[r2SCAN meta-GGA] magnesium telluride (F-43m): longitudinal sound velocity vl (polycrystalline) = 3.878 km/s, transverse wave speed cT in a polycrystalline solid = 1.919 km/s, Debye temperature ΘD from the average sound velocity = 198.5 K
[r2SCAN meta-GGA] ordered Mg0.5Hg0.5O (R-3m) (remark: without LO-TO splitting): maximum zone-center phonon frequency (no LO-TO splitting) = 682 cm-1